First-principles data

With LDA, we obtain for Zn2Sn2S3Se (space group Cm) (remark: doubtful: it includes the strain energy of another functional's geometry) a ΔE<sub>f</sub> of -0.56 eV/atom.
Calculations on KBiS2 (space group P-3m1) with PET-MAD-S 1.6+D3(BJ) (machine-learned potential) yield a ΔE<sub>f</sub> of -1.01 eV/atom.
With r2SCAN, we obtain for monoclinic LaBrI<sub>2</sub> (space group P2<sub>1</sub>/m, no. 11) a ΔE<sub>f</sub> of -2.11 eV/atom.
With RPA@r²SCAN, we obtain for trigonal In<sub>2</sub>CH<sub>2</sub> (space group P-3m1, no. 164) a ΔE<sub>f</sub> of 0.65 eV/atom.
Calculations on K2RbOBr (space group P4/mmm) with MACE-MPA-0 (machine-learned potential) yield a ΔE<sub>f</sub> of -1.42 eV/atom.
With PBEsol, we obtain for tetragonal ZnCdMg<sub>2</sub>Te<sub>4</sub> (space group P-4m2, no. 115) a ΔE<sub>f</sub> of -0.59 eV/atom.
Calculations on orthorhombic PbInFe<sub>2</sub> (space group Imm2, no. 44) with r2SCAN yield a ΔE<sub>f</sub> of 0.17 eV/atom.
With SCAN+rVV10, we obtain for orthorhombic VInO<sub>4</sub> a ΔE<sub>f</sub> of -2.35 eV/atom.
With r2SCAN, we obtain for RhSbSe (space group P213) a ΔE<sub>f</sub> of -0.64 eV/atom.
With HSE06, we obtain for SrMgZn (space group P4/nmm) a ΔE<sub>f</sub> of -0.16 eV/atom.
With r2SCAN, we obtain for cubic Hf<sub>4</sub>O (space group Pm-3m, no. 221) a ΔE<sub>f</sub> of -1.11 eV/atom.
With LDA, we obtain for HgZn2Te3 (space group Imm2) a ΔE<sub>f</sub> of -0.33 eV/atom.
Calculations on SrCdCu4O6 (space group Pmm2) with MACE-MPA-0 (machine-learned potential) yield a ΔE<sub>f</sub> of -1.14 eV/atom.
Calculations on orthorhombic Zn<sub>2</sub>MgO<sub>3</sub> (space group Pmm2, no. 25) with WC (remark: doubtful: it includes the strain energy of another functional's geometry) yield a ΔE<sub>f</sub> of -2.03 eV/atom.
With PET-OMat-S (machine-learned potential), we obtain for tetragonal AlMo<sub>2</sub>Ti<sub>3</sub> (space group P4/mmm, no. 123) a ΔE<sub>f</sub> of -0.22 eV/atom.
Calculations on Zr3C (space group Immm) with r²SCAN+rVV10 yield a ΔE<sub>f</sub> of -0.50 eV/atom.
Calculations on tetragonal NbAgK<sub>2</sub>O<sub>4</sub> (space group I-4, no. 82) with MACE-MPA-0 (machine-learned potential) yield a ΔE<sub>f</sub> of -1.96 eV/atom.
Calculations on tetragonal MoFr<sub>2</sub>OI<sub>5</sub> (space group I4mm, no. 107) with HSE06 (remark: not the ground state) yield a ΔE<sub>f</sub> of -1.22 eV/atom.
With PET-OMat-S+D3(BJ) (machine-learned potential), we obtain for cubic AlIn<sub>3</sub>N<sub>4</sub> (space group P-43m, no. 215) a ΔE<sub>f</sub> of -0.38 eV/atom.
Calculations on monoclinic Al<sub>2</sub>AgLiTeSe<sub>3</sub> (space group Cm, no. 8) with BEEF-vdW yield a ΔE<sub>f</sub> of -0.75 eV/atom.
With OFR2, we obtain for monoclinic Ga<sub>3</sub>PtY<sub>2</sub> (space group Cm, no. 8) (remark: doubtful: it includes the strain energy of another functional's geometry) a ΔE<sub>f</sub> of -0.93 eV/atom.
With SevenNet-l3i5 (machine-learned potential), we obtain for orthorhombic Hf<sub>2</sub>CaSrO<sub>6</sub> (space group Pmc2<sub>1</sub>, no. 26) a ΔE<sub>f</sub> of -3.39 eV/atom.
With HSE06, we obtain for orthorhombic AuPtRhHf (space group Pmmm, no. 47) a ΔE<sub>f</sub> of -0.96 eV/atom.
With HSE06, we obtain for tetragonal V<sub>2</sub>TiSb (space group P4<sub>2</sub>/mmc, no. 131) a ΔE<sub>f</sub> of -0.34 eV/atom.
Calculations on rhombohedral ZnPdLuYO<sub>6</sub> (space group R3, no. 146) with r2SCAN yield a ΔE<sub>f</sub> of -2.36 eV/atom.
With LDA, we obtain for orthorhombic V<sub>5</sub>Ge (space group Cmmm, no. 65) (remark: doubtful: it includes the strain energy of another functional's geometry) a ΔE<sub>f</sub> of -0.18 eV/atom.
With rev-vdW-DF2, we obtain for triclinic Pb<sub>4</sub>S<sub>7</sub>O (space group P1, no. 1) (remark: doubtful: it includes the strain energy of another functional's geometry) a ΔE<sub>f</sub> of -0.47 eV/atom.
With r2SCAN, we obtain for orthorhombic W<sub>2</sub>Ti<sub>2</sub>CN (space group Imm2, no. 44) a ΔE<sub>f</sub> of -0.60 eV/atom.
With LDA, we obtain for tetragonal PtMn<sub>2</sub>Cr (space group P4/mmm, no. 123) (remark: doubtful) a ΔE<sub>f</sub> of -0.11 eV/atom.
Calculations on trigonal ZrHf<sub>2</sub>S<sub>4</sub>Te<sub>2</sub> (space group P3m1, no. 156) with LDA yield a ΔE<sub>f</sub> of -1.54 eV/atom.
With RPA@r²SCAN, we obtain for monoclinic AlTa (space group P2<sub>1</sub>/m, no. 11) a ΔE<sub>f</sub> of -0.25 eV/atom. Experimentally, AlTa (phase not stated) has a formation enthalpy of -19.2 kcal/mol, or -0.416 eV/atom (298 K).
Calculations on hexagonal LaGeAl (space group P6<sub>3</sub>/mmc, no. 194) with HSE06 yield a ΔE<sub>f</sub> of -0.80 eV/atom.